Computed values

With HSE06 on r2SCAN geometries, we obtain for an O atom (bonded to 1 In and 2 Ga; to 1 In, 2 Ga and 1 Zn without the defect; 2.75 Å from the defect) at interstitial H (charge +1; as a hydroxyl; nearest metals Ga at 2.3 Å, Ga at 2.7 Å, In at 2.8 Å, Zn at 2.9 Å and In at 3.0 Å) in a-InGaZnO$_4$ obtained at a quenching rate of 3 K ps⁻¹ (remark: such values missed their lab check; a learned potential made the glass; includes a lasting rearrangement of the glass; the sign means little, as η is near 1) an oxygen-17 quadrupolar coupling C_Q of 4.51 MHz. With LAK on r2SCAN geometries, we obtain for an O atom (bonded to 2 In and 1 Ga at 2.02 to 2.07 Å) in amorphous indium gallium oxide with an atomic In:Ga ratio of 1:2 (defect-free, quenched sample 1) (remark: such values missed their lab check; a learned potential made the glass) an oxygen-17 quadrupolar coupling C_Q of 4.87 MHz. Calculations on an O atom (bonded to 2 In and 2 Zn; 3.73 Å from the defect) at interstitial H (charge -1; as a hydroxyl; nearest metals In at 2.7 Å, In at 2.8 Å, In at 2.9 Å, Ga at 2.9 Å and Zn at 3.1 Å) in amorphous In-Ga-Zn oxide (In:Ga:Zn = 3:1:1) with LAK on r2SCAN geometries (remark: such values missed their lab check; a learned potential made the glass; it may ionize in a larger cell; metals trap two of the electrons, and in HSE06 such forms are almost never as stable as charge +1; includes a lasting rearrangement of the glass) yield an oxygen-17 quadrupolar coupling C_Q of 2.55 MHz. With LAK on r2SCAN geometries, we obtain for an O atom (bonded to 1 In, 1 Ga and 1 Zn; to 2 In, 1 Ga and 1 Zn without the defect; 2.19 Å from the defect) at an O vacancy (charge +2; the missing O was bonded to 1 In, 1 Ga and 2 Zn; nearest metals Zn at 1.7 Å, In at 2.3 Å, Ga at 2.5 Å, Zn at 3.1 Å and Zn at 3.3 Å) in amorphous phase of In-Ga-Zn-O with 1:1:2 cation stoichiometry (remark: such values missed their lab check; a learned potential made the glass; includes a lasting rearrangement of the glass) an oxygen-17 quadrupolar coupling C_Q of 4.11 MHz. With r²SCAN, we obtain for an O atom (bonded to 2 In and 2 Zn at 1.93 to 2.14 Å) in amorphous In-Zn oxide (In:Zn = 1:1) (defect-free, quenched sample 2) (remark: such values missed their lab check; a learned potential made the glass) an oxygen-17 quadrupolar coupling C_Q of -1.81 MHz and an asymmetry parameter of the nuclear quadrupole interaction of 0.87. Calculations on an O atom (bonded to 2 In, 1 Ga and 1 Zn; 3.27 Å from the defect) at interstitial H (charge +1; as a hydroxyl; nearest metals Zn at 2.3 Å, Zn at 2.6 Å, Zn at 2.7 Å, In at 2.8 Å and In at 2.8 Å) in amorphous phase of In-Ga-Zn-O with 4:2:3 cation stoichiometry with LAK on r2SCAN geometries (remark: such values missed their lab check; a learned potential made the glass) yield an oxygen-17 quadrupolar coupling C_Q of 2.63 MHz. With HSE06 on r2SCAN geometries, we obtain for an O atom (bonded to 2 Ga and 1 Zn at 1.81 to 1.94 Å) in amorphous gallium zinc oxide with an atomic Ga:Zn ratio of 2:1 (defect-free, quenched sample 2) (remark: such values missed their lab check; a learned potential made the glass) an oxygen-17 quadrupolar coupling C_Q of 5.35 MHz. With LAK on r2SCAN geometries, we obtain for an O atom (bonded to 2 In and 2 Zn; 2.96 Å from the defect) at interstitial H (charge -1; as a hydroxyl; nearest metals Zn at 2.3 Å, Zn at 2.4 Å, Zn at 2.5 Å, In at 2.8 Å and Zn at 3.0 Å) in amorphous indium zinc oxide with an atomic In:Zn ratio of 1:2 (remark: such values missed their lab check; a learned potential made the glass; metals trap two of the electrons, and in HSE06 such forms are almost never as stable as charge +1) an oxygen-17 quadrupolar coupling C_Q of 3.10 MHz. Calculations on an O atom (bonded to 2 In and 1 Zn at 1.97 to 2.15 Å) in amorphous phase of In-Ga-Zn-O with 2:2:1 cation stoichiometry (defect-free, quenched sample 5) with HSE06 on r2SCAN geometries (remark: such values missed their lab check; a learned potential made the glass) yield an oxygen-17 quadrupolar coupling C_Q of 5.92 MHz. With HSE06 on r2SCAN geometries, we obtain for an O atom (bonded to 2 In and 2 Zn; 2.87 Å from the defect) at interstitial H (charge -1; as H on metal; nearest metals In at 1.8 Å, Zn at 2.2 Å, Zn at 2.5 Å, Zn at 3.2 Å and In at 3.3 Å) in amorphous In-Ga-Zn oxide (In:Ga:Zn = 5:1:6) (remark: such values missed their lab check; a learned potential made the glass; usually not the lowest form at this charge; the sign means little, as η is near 1) an oxygen-17 quadrupolar coupling C_Q of 3.31 MHz. Calculations on an O atom (bonded to 1 In and 3 Zn; 2.70 Å from the defect) at interstitial H (charge +1; as a hydroxyl; nearest metals Zn at 2.3 Å, In at 2.5 Å, Zn at 2.7 Å, Zn at 2.7 Å and Zn at 2.8 Å) in amorphous indium zinc oxide with an atomic In:Zn ratio of 1:3 with LAK on r2SCAN geometries (remark: such values missed their lab check; a learned potential made the glass; includes a lasting rearrangement of the glass) yield an oxygen-17 quadrupolar coupling C_Q of -0.89 MHz. Calculations on an O atom (bonded to 3 In and 1 Zn at 1.90 to 2.27 Å) in amorphous phase of In-Ga-Zn-O with 3:1:2 cation stoichiometry (defect-free, quenched sample 6) with r2SCAN with semicore states (remark: such values missed their lab check; a learned potential made the glass; the sign means little, as η is near 1) yield an oxygen-17 quadrupolar coupling C_Q of -1.53 MHz. With HSE06 on r2SCAN geometries, we obtain for an O atom (bonded to 2 Ga and 1 Zn; 3.93 Å from the defect) at interstitial H (charge +1; as a hydroxyl; nearest metals Zn at 2.4 Å, Zn at 2.5 Å, Zn at 2.5 Å, Zn at 2.6 Å and Ga at 2.8 Å) in amorphous phase of In-Ga-Zn-O with 1:3:6 cation stoichiometry (remark: such values missed their lab check; a learned potential made the glass) an oxygen-17 quadrupolar coupling C_Q of 5.74 MHz. Calculations on an O atom (bonded to 1 In and 2 Ga at 1.85 to 2.15 Å) in amorphous phase of In-Ga-Zn-O with 1:3:2 cation stoichiometry (defect-free, quenched sample 3) with HSE06 on r2SCAN geometries (remark: such values missed their lab check; a learned potential made the glass) yield an oxygen-17 quadrupolar coupling C_Q of 4.66 MHz. With HSE06 on r2SCAN geometries, we obtain for an O atom (of a hydroxyl; neighbours Ga at 1.89 Å (which has 4 O), Zn at 2.04 Å (5 O); H at 1.005 Å; 1.0 Å from the defect) at interstitial H (charge +1; as a hydroxyl; nearest metals Zn at 2.3 Å, Ga at 2.4 Å, Zn at 2.9 Å, Zn at 3.0 Å and In at 3.0 Å) in amorphous In-Ga-Zn oxide (In:Ga:Zn = 2:1:1) (remark: such values missed their lab check; a learned potential made the glass; the structure isn't a minimum in HSE06; the sign means little, as η is near 1) an oxygen-17 quadrupolar coupling C_Q of -4.29 MHz and an asymmetry parameter of the nuclear quadrupole interaction of 0.95. With r²SCAN, we obtain for an O atom (bonded to 3 In; 2.69 Å from the defect) at an O vacancy (charge 0; the missing O was bonded to 3 In; nearest metals In at 1.4 Å, In at 2.1 Å, In at 2.2 Å, In at 3.2 Å and In at 3.6 Å) in amorphous phase of In-Ga-Zn-O with 10:1:1 cation stoichiometry (remark: such values missed their lab check; a learned potential made the glass) an oxygen-17 quadrupolar coupling C_Q of 4.62 MHz and an asymmetry parameter of the nuclear quadrupole interaction of 0.42.